* Pt4Ag3Sn [I4/mmm], +2.4% biaxial strain in the (110) plane: SG4 energy relative to the unstrained cell 15.22 meV/atom, mean in-plane stress, positive in tension 6.210 GPa
* β-Mg2P2O7: DFT-r2SCAN hole mass (harmonic mean over directions) 2.206 m_e, median energy of the optical transitions 13.93 eV
* LiMgSc8Cu2Zn4 [P2/m]: PET-OMat-S (machine-learned potential) volume 19.1 Å³/atom
* C6H11NO5 [P1]: PBE0 calculated smallest direct gap 7.528 eV